DFT results

[vdW-DF2] tetragonal NiReMn₂Y₂Si₄ (I4̄) (remark: doubtful: it includes the strain energy of another functional's geometry): energy of mixing from Y2Mn3NiSi4 and Y2Re3NiSi4 in the P-4m2 structure = -3.457 meV/atom